| Compound | Case | Functional | Shortest As–Te bond length, q = +1 [Å] | As off-site displacement, q = +1 [Å] | Shortest As–Zn bond length, q = -1 [Å] | As off-site displacement, q = -1 [Å] | Shortest As–Zn bond length, q = -3 [Å] | As off-site displacement, q = -3 [Å] |
|---|---|---|---|---|---|---|---|---|
| zinc telluride (ZnTe) | As<sub>Zn</sub> | DFT-HSE06 | 2.68 | 0.13 | 2.45 | 0.95 | 2.39 | 1.61 |